Simulation summary

tetragonal NaLiZn4In2Te8 in No. 111
functional: DFT-HSE06
computed band-gap energy: 2.0 eV